Simulation summary

clean Cu(111), reaction HfCp(NMe2)3 → Hf(C5H5)(NMe2)2* + NMe2* (HfCp(NMe2)3 = (cyclopentadienyl)tris(dimethylamido)hafnium) at a full inhibitor layer of isopropanol (bound by iPrOH → C3H7O* + ½ H2; 3.4 per nm²), cell footprint 1.48 nm² | r2SCAN+rVV10 (remark: the inhibitors move aside, over an unknown barrier) | Bader charge on the reacting Cu atom in the transition state: 0.01 e | Bader charge on the reacting Hf atom in the transition state: 2.24 e | Bader charge on the reacting N atom in the transition state: -1.12 e